formula	theory	result
PtTeSe/SnS van der Waals heterostructure	r2SCAN+rVV10 with HSE06 band edges	CBO (top layer relative to the bottom layer) -1.119 eV
Al(001) on VSi-ended V3Si(001) (A15 structure)	r2SCAN+rVV10	interfacial separation 1.95 Å
Cd0.875Mg0.125S/Zn0.1875Mg0.8125S0.3125Se0.6875 on InP(001)	HSE06 with spin–orbit coupling	CBO (second layer relative to the first layer) 0.969 eV; VBO (first layer relative to the second layer) 0.046 eV; calculated bandgap of the first layer 2.309 eV; calculated bandgap of the second layer 3.324 eV
R3m MoS2(0001) on R-3m NaInS2(10-14)	r2SCAN+rVV10 with HSE06 band edges	VBO (film relative to the substrate) 0.37 eV; CBO (film relative to the substrate) -1.02 eV